formula & system & functional & remark & result \\
\hline
Mn substituting for Ru at the Σ3 (112)[1-10] symmetric tilt grain boundary in CsCl-type RuAl & solute coverage of 4.59 nm⁻² & DFT-r2SCAN & the solute changed the boundary's structure & shortest Mn-Ru distance 2.54 Å; shortest Mn-Al distance 2.57 Å; Bader charge of the Mn solute 0.29 e; expansion normal to the boundary, relative to the clean one 0.00 Å; magnetic moment of the Mn solute 3.41 μB \\
Mn at the (11-22)[1-100] symmetric tilt boundary in hexagonal close-packed Ru & replacing Ru, 1.06 solute atoms per nm² & DFT-r2SCAN & - & shortest Mn-Ru distance 2.62 Å; Bader charge of the Mn solute 0.72 e; expansion normal to the boundary, relative to the clean one 0.00 Å; magnetic moment of the Mn solute 3.37 μB \\